DFT results

At the DFT-LDA level, Ca$_{3}$Hf$_{2}$O$_{7}$ (Ruddlesden-Popper) ((001) film at -2% biaxial strain, space group Cmc21, the ideal Ruddlesden-Popper cell's axes a ≤ b) (remark: the same calculation in PBEsol on the r2SCAN+rVV10 structure missed its lab check) shows an ε$_{∞}$ along a of 4.27, an ion-clamped dielectric constant along b of 4.27 and a clamped-ion dielectric constant in the c direction of 4.21.

At the PBEsol on r²SCAN+rVV10 geometries level, perovskite BaSnO3 ((001) film at -3% biaxial strain, space group I4/mcm, pseudocubic axes a ≤ b) (remark: this method missed its lab check) shows an ε$_{∞}$ along a of 4.73, an ion-clamped dielectric constant along b of 4.73 and a clamped-ion dielectric constant in the c direction of 4.84.

At the DFT-LDA level, the Ruddlesden-Popper phase Sr$_{3}$Ti$_{2}$O$_{7}$ with 1 Zr substituted for Ti in a cell of 2 formula units (stress-free, space group C2, the ideal Ruddlesden-Popper cell's axes a ≤ b) (remark: the same calculation in PBEsol on the r2SCAN+rVV10 structure missed its lab check; its symmetry isn't settled) shows an ε$_{∞}$ along a of 5.21, an ion-clamped dielectric constant along b of 5.21 and a clamped-ion dielectric constant in the c direction of 5.04.

According to PBEsol on r²SCAN+rVV10 geometries, a (001) superlattice of rutile TiO2 and GeO2 (5 and 1 cation planes in turn, stress-free, space group C2/m, the ideal rutile cell's axes a ≤ b) (remark: this method missed its lab check) has an ε$_{∞}$ along a of 6.73, an ion-clamped dielectric constant along b of 6.73 and a clamped-ion dielectric constant in the c direction of 8.00.

According to PBEsol on r²SCAN+rVV10 geometries, La/Al co-doped SrTiO$_{3}$ perovskite (4 La replacing Sr and 4 Al replacing Ti per 8 f.u.) (single quasirandom supercell relaxed to zero stress, Cc, pseudocubic axes ordered a ≤ b ≤ c) (remark: this method missed its lab check) has an ε$_{∞}$ along a of 5.27, an ion-clamped dielectric constant along b of 5.35 and a clamped-ion dielectric constant in the c direction of 5.35.

At the DFT (PBEsol) level, Y-substituted rutile TiO$_{2}$ (16-f.u. supercell, 2 Y_Ti, 1 oxygen vacancy) (space group P1, lowest-energy configuration sampled, fully relaxed at zero pressure, a ≤ b in the parent rutile frame) (remark: the same calculation in PBEsol on the r2SCAN+rVV10 structure missed its lab check; the rutile cell is partly reconstructed; the rutile cell can't hold a distortion that may lower it) shows an ε$_{∞}$ along a of 6.18, an ion-clamped dielectric constant along b of 6.11 and a clamped-ion dielectric constant in the c direction of 7.05.

According to DFT-LDA, rutile TiO$_{2}$ with 1 Ti replaced by Ge in a supercell of 8 formula units (pseudomorphic (110) film on RuO$_{2}$, Cm symmetry, referred to the ideal rutile axes with a ≤ b) (remark: the same calculation in PBEsol on the r2SCAN+rVV10 structure missed its lab check; for one orientation of the dopants) has an ε$_{∞}$ along a of 7.13, an ion-clamped dielectric constant along b of 7.13 and a clamped-ion dielectric constant in the c direction of 8.12.

At the DFT-LDA level, anatase-type TiO$_{2}$ doped with 2 Ti-site V and 2 O-site N per 8 formula units (lowest-energy configuration found, zero stress, space group P21, axes of the ideal anatase cell with a ≤ b) (remark: the same calculation in PBEsol on the r2SCAN+rVV10 structure missed its lab check) shows an ε$_{∞}$ along a of 7.65, an ion-clamped dielectric constant along b of 7.65 and a clamped-ion dielectric constant in the c direction of 6.97.